Simulation summary

At the MACE-MPA-0 (machine-learned potential) level, Ba$_3$Sr$_3$Sn$_2$O$_2$ in R$\bar{3}$m shows a formation enthalpy of -1.50 eV atom⁻¹.

According to optB88-vdW, Ti$_6$AlSn in P$\bar{3}$m1 (remark: doubtful: it includes the strain energy of another functional's geometry) has a formation enthalpy of -0.24 eV atom⁻¹.

According to hybrid DFT (HSE06), La$_3$Rh$_2$Ga$_3$ in P$\bar{6}$2m has a formation enthalpy of -0.75 eV atom⁻¹.

At the DFT (r2SCAN) level, Ga$_6$AlN$_7$ in I$\bar{4}$m2 shows a formation enthalpy of -0.78 eV atom⁻¹.

According to hybrid DFT (HSE06), MgSbTe2Br in C2/m has a formation enthalpy of -0.72 eV atom⁻¹.

At the DFT (PBEsol) level, NaBa$_2$RuO$_6$ in Fm$\bar{3}$m shows a formation enthalpy of -1.92 eV atom⁻¹.

According to r²SCAN+rVV10+SOC, Ta2WC3 in I4/mmm (remark: doubtful: it includes the strain energy of another functional's geometry) has a formation enthalpy of -0.40 eV atom⁻¹.

At the DFT (PBEsol) level, Mg$_2$Cd$_3$S$_3$Se$_2$ in R3m shows a formation enthalpy of -0.90 eV atom⁻¹.

According to r²SCAN+rVV10, BaTiNiAs$_2$ in I$\bar{4}$m2 (remark: doubtful: it includes the strain energy of another functional's geometry) has a formation enthalpy of -1.06 eV atom⁻¹.

According to hybrid DFT (HSE06), Al$_4$AsSb$_3$ in P3m1 has a formation enthalpy of -0.34 eV atom⁻¹.

According to DFT (r2SCAN), La$_2$AlSi in P2$_1$/m has a formation enthalpy of -0.65 eV atom⁻¹.

At the r²SCAN+rVV10 level, Pb4SSe2Te in P4/mmm shows a formation enthalpy of -0.61 eV atom⁻¹.

According to DFT (PBEsol), MgIn$_4$GaO$_8$ in R3m has a formation enthalpy of -1.78 eV atom⁻¹.

At the PET-OMat-S (machine-learned potential) level, Pd3AuIn in Cmcm shows a formation enthalpy of -0.31 eV atom⁻¹.

According to r²SCAN+rVV10, HfMoZrSnSe8 in P-1 has a formation enthalpy of -0.93 eV atom⁻¹.

According to BEEF-vdW, VCr$_2$Mn$_3$ in P4/mmm (remark: doubtful: it includes the strain energy of another functional's geometry) has a formation enthalpy of -0.04 eV atom⁻¹.

According to DFT (PBEsol), Al$_3$In$_2$GaN$_2$As$_4$ in Cm has a formation enthalpy of -0.17 eV atom⁻¹.

According to PET-OMAD-S (machine-learned potential), Au$_4$Cu$_2$LiZn$_2$ in C2/m has a formation enthalpy of -0.22 eV atom⁻¹.

At the DFT (PBEsol) level, TiNbSi in P-62m shows a formation enthalpy of -0.73 eV atom⁻¹.

According to PET-OMat-S (machine-learned potential), Cu$_2$ZnSiS$_2$Se$_2$ in C2 has a formation enthalpy of -0.47 eV atom⁻¹.

According to MACE-MPA-0 (machine-learned potential), AuAl$_8$ in I4/mmm has a formation enthalpy of -0.06 eV atom⁻¹.

At the PET-MAD-S 1.6 (machine-learned potential) level, AlB$_3$N$_4$ in R3m shows a formation enthalpy of -1.14 eV atom⁻¹.

According to hybrid DFT (HSE06), Co4AgSe8 in F-43m (remark: doubtful: it includes the strain energy of another functional's geometry) has a formation enthalpy of -0.27 eV atom⁻¹.

At the SevenNet-0 (machine-learned potential) level, Sc$_4$FeAl$_3$ in P4/mmm shows a formation enthalpy of -0.43 eV atom⁻¹.

According to r²SCAN+rVV10+SOC, Zn$_4$TeSe$_3$ in I4mm has a formation enthalpy of -0.57 eV atom⁻¹.

At the PET-OMat-S (machine-learned potential) level, ScZnIn$_2$ in Cmcm shows a formation enthalpy of -0.27 eV atom⁻¹.

According to MACE-MPA-0 (machine-learned potential), Ti$_4$Cu$_9$Ag$_3$ in Pm$\bar{3}$m has a formation enthalpy of -0.02 eV atom⁻¹.

According to DFT (r2SCAN), ZnCd$_5$Se$_3$S$_3$ in Pm (remark: doubtful: it includes the strain energy of another functional's geometry) has a formation enthalpy of -0.80 eV atom⁻¹.

At the DFT (r2SCAN) level, Nb$_5$Te in Cmmm shows a formation enthalpy of -0.10 eV atom⁻¹.

According to DFT (r2SCAN), Rb$_2$NiSb$_2$ in Cmcm has a formation enthalpy of -0.43 eV atom⁻¹.

According to vdW-DF-cx, Ti$_2$HgCl$_4$ in C2/m has a formation enthalpy of -1.59 eV atom⁻¹.

According to vdW-DF-cx, VNi$_2$Ga in P4/mmm (remark: doubtful: it includes the strain energy of another functional's geometry) has a formation enthalpy of -0.29 eV atom⁻¹.